MoC(10-10) [P-6m2]/Y<sub>3</sub>Al<sub>5</sub>O<sub>12</sub>(110) [Ia-3d] interface / r2SCAN+rVV10 with HSE06 band edges (remark: this method failed a lab check: a barrier's change between two metals on one substrate) / Φ<sub>Bn</sub>: 3.45 eV / Φ<sub>Bp</sub>: 2.80 eV
La(0001) [P6<sub>3</sub>/mmc]/CdF<sub>2</sub>(111) [Fm-3m] interface / r2SCAN+rVV10 with HSE06 band edges (remark: this method failed a lab check: a barrier's change between two metals on one substrate) / Φ<sub>Bn</sub>: 0.484 eV / Φ<sub>Bp</sub>: 4.74 eV
Zn/SiGe(001) / r2SCAN with HSE06 band edges / Φ<sub>Bn</sub>: 0.720 eV / Φ<sub>Bp</sub>: 0.314 eV
amorphous Al<sub>2</sub>Ca<sub>2</sub>O<sub>5</sub> on a GaN substrate / r2SCAN with hybrid band edges (remark: a learned potential made the glass; this method failed a lab check: barrier for electrons) / conduction band offset (Al<sub>2</sub>Ca<sub>2</sub>O<sub>5</sub> relative to GaN): 1.85 eV
Rh<sub>2</sub>Si/InAs(110) / r2SCAN with HSE06 band edges (remark: this method failed a lab check: a barrier's change between two contacts on one III–V crystal; this method failed a lab check: a barrier's change between two nitrides or other such compounds on Si or Ge) / Φ<sub>Bn</sub>: -0.531 eV / Φ<sub>Bp</sub>: 0.781 eV
In(101) [I4/mmm]/CuAlS<sub>2</sub>(101) [I-42d] interface / r2SCAN+rVV10 with HSE06 band edges (remark: this method failed a lab check: a barrier's change between two metals on one substrate) / Φ<sub>Bn</sub>: 1.40 eV / Φ<sub>Bp</sub>: 1.74 eV
Ti(10-10) [P6<sub>3</sub>/mmc]/NaBr(100) [Fm-3m] interface / r2SCAN+rVV10 with HSE06 band edges (remark: this method failed a lab check: a barrier's change between two metals on one substrate) / Φ<sub>Bn</sub>: 0.952 eV / Φ<sub>Bp</sub>: 4.39 eV
ZrC(100) [Fm-3m]/ZnS(110) [F-43m] interface, coincidence cell 2 / r2SCAN+rVV10 with HSE06 band edges (remark: this method failed a lab check: a barrier's change between two metals on one substrate) / Φ<sub>Bn</sub>: 1.61 eV / Φ<sub>Bp</sub>: 1.79 eV